Computed values

compound, space group, case, theory, remark, result
Al3Sc, Pm-3m, "P trapped at a vacancy of Al, P next to 4 Sc and 8 Al, including the vacancy's formation, P taken from PH3 with release of H2, removed Al referred to the pure element", PBEsol on rescaled r²SCAN geometries, not checked against measurements, solution energy (without zero-point energy) 0.12 eV; solution energy (with zero-point energy from r2SCAN) -0.08 eV
TiN, Fm-3m, Cu on Ti's site, optB86b-vdW on r²SCAN geometries, not checked against measurements, solution energy (against bulk Cu and bulk Ti) 4.77 eV
an extra Sb atom in porous organosilicate glass (SiCOH) with two methyl groups to three Si, -, "charge 0, mean over cells' lowest sites", r2SCAN, not checked against measurements; the glass is a bond-switching model, solution energy (against bulk Sb) 2.05 eV; solution energy (against a free Sb atom) -0.49 eV
glassy AlN, -, "one Kr atom, lowest-energy interstitial site of one cell, centre 1.98 Å from the nearest pristine host atom, shortest contact with the host Kr···N 2.63 Å", r²SCAN+rVV10, not checked against measurements; a learned potential made the glass; bonds of the glass change, "solution energy (from the free gas, negative if bound) 3.23 eV; zero-point correction to the solution energy 0.03 eV"
"amorphous Si40C44H60 (SiC:H, [H] = 42 at.%)", -, "one triplet O2 molecule, lowest-energy interstitial site of one cell, centre 2.24 Å from the nearest pristine host atom, shortest contact with the host O···H 2.42 Å", r²SCAN on r²SCAN+rVV10 geometries, not checked against measurements; the glass is a bond-switching model; the search can miss sites where the gas takes an electron or reacts, "solution energy (from the free gas, negative if bound) 0.10 eV"
TiSi, Pnma, "interstitial N, most stable site, N next to 4 Ti and 2 Si, N taken from N2 gas", r2SCAN, not checked against measurements, solution energy (without zero-point energy) 0.55 eV; solution energy (with zero-point energy) 0.55 eV
glassy Ga2O3, -, "one H2O molecule, lowest-energy interstitial site of one cell, centre 2.24 Å from the nearest pristine host atom, shortest contact with the host H···O 1.45 Å", PBE0-D3(BJ) on r²SCAN+rVV10 geometries, "not checked against measurements; a learned potential made the glass; bonds of the glass change; for the intact gas, which may also react with the glass; a lower site may be missing", "solution energy (from the free gas, negative if bound) -0.47 eV"
fluorosilicate glass (SiOF) with 7% F (modelled as Si36F8O68), -, "one HCl molecule, at one cell's lowest site, centred 3.12 Å from the nearest atom of the undisturbed glass, closest contact H to F 2.01 Å", rev-vdW-DF2 on r²SCAN+rVV10 geometries, not checked against measurements; the glass is a bond-switching model, "solution energy (from the free gas, negative if bound) -0.44 eV"
C1 Ti1, "Fm-3m, cubic", point defect Zn_C, optB86b-vdW on r²SCAN geometries, not checked against measurements, solution energy (against bulk Zn and diamond) 3.36 eV
an extra In atom in amorphous Si3N4, -, "charge +1, Fermi level at mid-gap, mean over cells' lowest sites", r2SCAN, not checked against measurements; a learned potential made the glass; the guest binds to a flaw of the glass in some cells; the glass settled further in some cells, solution energy (against bulk In) 1.45 eV; solution energy (against a free In atom) -0.95 eV
TiAl3, I4/mmm, "Pd on Ti's site, rich limits set by the pure elements or spontaneous vacancies, ignoring other compounds", optB86b-vdW on r²SCAN geometries, not checked against measurements, "solution energy (Ti-rich, Pd from bulk Pd) 0.34 eV; solution energy (Al-rich, Pd from bulk Pd) -1.27 eV"
"a-SiO2 (1 OH per 6 Si, Si36O75H6 supercell)", -, "one Ne atom, lowest-energy interstitial site of one cell, centre 3.15 Å from the nearest pristine host atom, shortest contact with the host Ne···O 3.15 Å", rev-vdW-DF2 on r²SCAN+rVV10 geometries, not checked against measurements; the glass is a bond-switching model, "solution energy (from the free gas, negative if bound) -0.11 eV"
RuTi, Pm-3m, W on Ti's site, PBEsol on r²SCAN geometries, not checked against measurements, solution energy (against bulk W and bulk Ti) 1.75 eV
Mg interstitial in a-Si3N4, -, "charge q = +2, EF − E_VBM = Eg/2, mean of the per-cell minimum-energy sites", HSE06 on r²SCAN geometries, not checked against measurements; a learned potential made the glass; the guest binds to a flaw of the glass in some cells, solution energy (against a free Mg atom) -2.12 eV
CoSi2, Fm-3m, "Na on Si's site, rich limits set by the pure elements or spontaneous vacancies, ignoring other compounds", r2SCAN, not checked against measurements, "solution energy (Co-rich, Na from bulk Na) 2.89 eV; solution energy (Si-rich, Na from bulk Na) 3.51 eV"
N1 Ta2, "P-31m, trigonal", "oxygen trapped by the nitrogen vacancy, lowest-energy V_N site, O neighbors: 6 Ta, incl. E_f(V_N), μ_O from O2(g), μ_N from pure N", r²SCAN+rVV10 on rescaled r²SCAN geometries, not checked against measurements, solution energy (without zero-point energy) -0.29 eV; solution energy (with zero-point energy from r2SCAN) -0.26 eV
an extra La atom in amorphous TaN, -, "relaxed from the largest voids, mean over sites", PBEsol on r²SCAN geometries, not checked against measurements; a learned potential made the glass, solution energy (against bulk La) -0.71 eV
Al1 Ni1, "Pm-3m, cubic", "phosphorus trapped by the nickel vacancy, P with 8 Al and 6 Ni neighbors, incl. vacancy formation, μ_P from PH3 with H2 released, μ_Ni from pure Ni", r²SCAN+rVV10 on rescaled r²SCAN geometries, not checked against measurements, solution energy (without zero-point energy) 2.07 eV; solution energy (with zero-point energy from r2SCAN) 1.87 eV
C1 Ta1, "Fm-3m, cubic", point defect Ag_Ta, PBEsol on r²SCAN geometries, not checked against measurements, solution energy (against bulk Ag and bulk Ta) 5.84 eV
CuAl2, I4/mcm, "interstitial B, most stable site, B next to 5 Al and 2 Cu, B taken from α-rhombohedral B", PBEsol on rescaled r²SCAN geometries, not checked against measurements, solution energy (without zero-point energy) 1.15 eV
Mo2N, I41/amd, "Mn on Mo's site, rich limits set by the pure elements or spontaneous vacancies, ignoring other compounds", PBEsol on r²SCAN geometries, "not checked against measurements; the host's order may not be its lowest; the perfect host can distort, which makes this less sure; may not be converged with the cell's size", "solution energy (Mo-rich, Mn from bulk Mn) -0.23 eV; solution energy (N-rich, Mn from bulk Mn) -0.53 eV"
phosphosilicate glass with one P to eight Si (modelled as Si32P4O74), -, "one HF molecule, at one cell's lowest site, centred 2.25 Å from the nearest atom of the undisturbed glass, closest contact H to O 1.48 Å", rev-vdW-DF2 on r²SCAN+rVV10 geometries, not checked against measurements; the glass is a bond-switching model, "solution energy (from the free gas, negative if bound) -0.66 eV"
NiSi, Pnma, Au on Ni's site, optB86b-vdW on r²SCAN geometries, not checked against measurements, solution energy (against bulk Au and bulk Ni) 1.77 eV
Si2 W1, "I4/mmm, tetragonal", point defect Al_Si, r2SCAN, not checked against measurements; may not be converged with the cell's size, solution energy (against bulk Al and bulk Si) -0.12 eV